Calculations on the etch step (*O)2Si(OH)2 + HF(g) + H2O(g) → (*O)SiF(OH)2 + *OH + H2O(g) (HF breaking the Si-O back bond, with H2O as the proton's relay) on α-quartz SiO2(0001) with 9.7 OH per nm², all in geminal Si(OH)2 pairs (1.44 nm² cell) with r2SCAN+rVV10 (remark: this method missed its lab check on barriers) yield an energy barrier from the adsorbed state of 1.40 eV, a transition-state energy relative to the separated reactants of 0.32 eV and a reverse activation energy from the adsorbed products of 0.57 eV.